Simulation summary

At the HSEsol level, the P-B pair (P_Si–B_Si) in quartz (silica) in No. 154 (charge-state-specific ground-state geometry) (remark: not checked against measurements) shows a charge-state +1 relaxation volume, Fermi level pinned to the valence band edge of -27.8 Å^3 and a relaxation volume for q = +1, E_F at the CBM of -11.1 Å^3.
According to DD-r2SCAN, O at an interstitial site (Oᵢ) in silicon-I (at the global minimum of its migration energy profile) (remark: the same calculation in r2SCAN missed its lab check) has a V_rel (q = 0) of 12.4 Å^3.
According to r2SCAN, Al on Hf's site next to a vacancy of O in HfO2 in Pca21 (in its lowest form at each charge) (remark: not checked against measurements) has a charge-state +1 relaxation volume, Fermi level pinned to the valence band edge of -0.4 Å^3, a relaxation volume for q = +1, E_F at the CBM of 1.3 Å^3, a strain derivative of the defect formation energy, dE_f/dε, for biaxial tension in the (001) plane, q = +1, E_F at the VBM of 36 meV/% and a dE^f/dε under [100] uniaxial tension, charge state +1, E_F = E_V of -12 meV/%.
At the r2SCAN level, Si on Al's site next to interstitial H in alpha-Al2O3 in R-3c (in its lowest form at each charge) (remark: the pair may not be bound; not checked against measurements) shows a charge-state +2 relaxation volume, Fermi level pinned to the valence band edge of 1.7 Å^3, a relaxation volume for q = +2, E_F at the CBM of 17.6 Å^3, a strain derivative of the defect formation energy, dE_f/dε, for biaxial tension in the (001) plane, q = +2, E_F at the VBM of 143 meV/%, a lowest slope of formation energy vs. tensile strain among defect orientations, uniaxial stress along [100], charge +2, Fermi level at the valence band maximum of 21 meV/% and a max. dE_f/dε over orientations (uniaxial stress ∥ [100], tensile ε > 0, q = +2, E_F = E_VBM) of 69 meV/%.
According to r2SCAN, Rh on Ga's site in β-Ga2O3 in C2/m (in its lowest form at each charge) (remark: not checked against measurements) has a charge-state +2 relaxation volume, Fermi level pinned to the valence band edge of 2.1 Å^3 and a relaxation volume for q = +2, E_F at the CBM of 16.5 Å^3.
At the HSE06 level, Co on Si's site in 3C-SiC in F-43m (in its lowest form at each charge) (remark: not checked against measurements) shows a charge-state +1 relaxation volume, Fermi level pinned to the valence band edge of -0.7 Å^3, a relaxation volume for q = +1, E_F at the CBM of -1.1 Å^3, a strain derivative of the defect formation energy, dE_f/dε, for biaxial tension in the (001) plane, q = +1, E_F at the VBM of 14 meV/% and a dE^f/dε under [110] uniaxial tension, charge state +1, E_F = E_V of 7 meV/%.
At the HSE06 level, Co at an interstitial site (Coᵢ) in bixbyite indium oxide in No. 206 (at the global minimum of its migration energy profile) (remark: a rival form or path lies close; not checked against measurements) shows a charge-state +2 relaxation volume, Fermi level pinned to the valence band edge of 7.7 Å^3 and a relaxation volume for q = +2, E_F at the CBM of 19.6 Å^3.
At the HSE06 level, substitutional Sn on the Ga site (Sn_Ga) in wurtzite gallium nitride in No. 186 (charge-state-specific ground-state geometry) (remark: not checked against measurements) shows a charge-state +1 relaxation volume, Fermi level pinned to the valence band edge of 6.7 Å^3, a relaxation volume for q = +1, E_F at the CBM of 12.8 Å^3, a strain derivative of the defect formation energy, dE_f/dε, for biaxial tension in the (001) plane, q = +1, E_F at the VBM of -156 meV/% and a dE^f/dε under [100] uniaxial tension, charge state +1, E_F = E_V of -53 meV/%.
According to DD-r2SCAN, the vacancy-As pair (V_N–As_N) in wurtzite aluminum nitride in No. 186 (at the global minimum of its migration energy profile) (remark: a rival form or path lies close; not checked against measurements) has a charge-state +1 relaxation volume, Fermi level pinned to the valence band edge of 15.8 Å^3 and a relaxation volume for q = +1, E_F at the CBM of 22.8 Å^3.
At the DD-r2SCAN level, Os on Ga's site in InGaZnO4 in P2/m (with its cations ordered, in its lowest form at each charge) (remark: not checked against measurements) shows a charge-state +2 relaxation volume, Fermi level pinned to the valence band edge of 9.9 Å^3 and a relaxation volume for q = +2, E_F at the CBM of 17.3 Å^3.
According to DD-r2SCAN, a substitutional vanadium dopant in C (carbon) in No. 227 (charge-state-specific ground-state geometry) has a charge-state -1 relaxation volume, Fermi level pinned to the valence band edge of 11.4 Å^3, a relaxation volume for q = -1, E_F at the CBM of 10.5 Å^3, a strain derivative of the defect formation energy, dE_f/dε, for biaxial tension in the (001) plane, q = -1, E_F at the VBM of -594 meV/% and a dE^f/dε under [110] uniaxial tension, charge state -1, E_F = E_V of -294 meV/%.
At the DD-r2SCAN level, Cu on B's site in BN in F-43m (in its lowest form at each charge) (remark: not checked against measurements) shows a charge-state -2 relaxation volume, Fermi level pinned to the valence band edge of 10.2 Å^3, a relaxation volume for q = -2, E_F at the CBM of 9.0 Å^3, a strain derivative of the defect formation energy, dE_f/dε, for biaxial tension in the (001) plane, q = -2, E_F at the VBM of -410 meV/% and a dE^f/dε under [110] uniaxial tension, charge state -2, E_F = E_V of -207 meV/%.